First-principles data

hydrogen interstitial (H_i) in a-In-Ga-Zn-O with In:Ga:Zn = 2:3:1 by HISS (remark: a learned potential made the glass; not checked against measurements; some of its traps are shallow in r2SCAN, and may ionise in a larger cell) -> standard deviation over sites of the energy as a hydroxyl beside two trapped electrons less that as a hydride (charge -1) 0.49 eV
interstitial H in amorphous InGaZnO4 of low density (4.75 g/cm³) by HSE06 (relaxed in HSE06) (remark: a learned potential made the glass; not checked against measurements; some of its traps are shallow in r2SCAN, and may ionise in a larger cell) -> standard deviation over sites of the energy as a hydroxyl beside two trapped electrons less that as a hydride (charge -1) 0.45 eV
a-In-Zn-O (In:Zn = 5:1) containing an H_i defect by HSE06 (remark: a learned potential made the glass; not checked against measurements; some of its traps are shallow in r2SCAN, and may ionise in a larger cell) -> standard deviation over sites of the energy as a hydroxyl beside two trapped electrons less that as a hydride (charge -1) 0.38 eV
a-Ga-Zn-O (Ga:Zn = 2:1) containing an H_i defect by HSE06 (remark: a learned potential made the glass; not checked against measurements; some of its traps are shallow in r2SCAN, and may ionise in a larger cell) -> standard deviation over sites of the energy as a hydroxyl beside two trapped electrons less that as a hydride (charge -1) 0.40 eV
a-Ga-Zn-O (Ga:Zn = 5:1) containing an H_i defect by HSE06 (relaxed in HSE06) (remark: a learned potential made the glass; not checked against measurements; some of its traps are shallow in r2SCAN, and may ionise in a larger cell) -> standard deviation over sites of the energy as a hydroxyl beside two trapped electrons less that as a hydride (charge -1) 0.32 eV
hydrogen interstitial (H_i) in a-In-Ga-Zn-O with In:Ga:Zn = 1:1:4 by DD-PBE0 (remark: a learned potential made the glass; not checked against measurements; some of its traps are shallow in r2SCAN, and may ionise in a larger cell) -> standard deviation over sites of the energy as a hydroxyl beside two trapped electrons less that as a hydride (charge -1) 0.40 eV
hydrogen interstitial (H_i) in a-In-Ga-Zn-O with In:Ga:Zn = 2:1:1 by HSE06 (relaxed in HSE06) (remark: a learned potential made the glass; not checked against measurements; some of its traps are shallow in r2SCAN, and may ionise in a larger cell) -> standard deviation over sites of the energy as a hydroxyl beside two trapped electrons less that as a hydride (charge -1) 0.41 eV
hydrogen interstitial (H_i) in a-In-Ga-Zn-O with In:Ga:Zn = 3:1:1 by DD-PBE0 (remark: a learned potential made the glass; not checked against measurements; some of its traps are shallow in r2SCAN, and may ionise in a larger cell) -> standard deviation over sites of the energy as a hydroxyl beside two trapped electrons less that as a hydride (charge -1) 0.37 eV
a-In-Zn-O (In:Zn = 1:3) containing an H_i defect by HSE06 (remark: a learned potential made the glass; not checked against measurements; some of its traps are shallow in r2SCAN, and may ionise in a larger cell) -> standard deviation over sites of the energy as a hydroxyl beside two trapped electrons less that as a hydride (charge -1) 0.45 eV
hydrogen interstitial (H_i) in amorphous Ga₂O₃ by HSE06 (relaxed in HSE06) (remark: a learned potential made the glass; not checked against measurements; some of its traps are shallow in r2SCAN, and may ionise in a larger cell) -> standard deviation over sites of the energy as a hydroxyl beside two trapped electrons less that as a hydride (charge -1) 0.45 eV
hydrogen interstitial (H_i) in amorphous In₂O₃ by HISS (remark: a learned potential made the glass; not checked against measurements; some of its traps are shallow in r2SCAN, and may ionise in a larger cell) -> standard deviation over sites of the energy as a hydroxyl beside two trapped electrons less that as a hydride (charge -1) 0.57 eV
hydrogen interstitial (H_i) in a-In-Ga-Zn-O with In:Ga:Zn = 1:3:2 by r²SCAN (remark: a learned potential made the glass; not checked against measurements; some of its traps are shallow in r2SCAN, and may ionise in a larger cell) -> standard deviation over sites of the energy as a hydroxyl beside two trapped electrons less that as a hydride (charge -1) 0.35 eV